First-principles data

We ran DD-RSH-CAM on ZnAlAsSe (R3m, no. 160) and found that its calculated minimum vertical band gap is 2.733 eV.

We ran r2SCAN meta-GGA on Sr2Mg3O5 (Immm) (+1.6% uniaxial strain along [001]) and found that its longest Sr bond length in the first coordination shell is 2.749 Å and its average strain perpendicular to the loading direction is -0.402 %.

We ran HSE06 hybrid DFT on ordered WIn0.5Ga0.5O4 (Imm2, no. 44) and found that its cell volume per atom is 11 Å³ per atom.

We ran PET-MAD-S 1.6 (machine-learned potential) on Cs2SeF2Br2Cl2 (Fmmm, no. 69) and found that its cell volume per atom is 30 Å³ per atom.

When Cu5InF8 (I-4, no. 82) is calculated with HISS (remark: doubtful), the calculated minimum vertical band gap is 2.847 eV.

We ran HSE06 hybrid DFT on MgCu4P2 (P42/mnm, no. 136) ((001) in-plane biaxial strain of -2.4%, no out-of-plane cell relaxation) and found that its calculated band-gap energy is 0.0 eV.

When SnGe8C (R3m, no. 160) is calculated with HSE06 hybrid DFT, the formation enthalpy is 0.4 eV atom⁻¹.

We ran r²SCAN+D3(BJ) on HfRuI4Br2 (C2/m, no. 12) and found that its formation enthalpy is -1.1 eV atom⁻¹.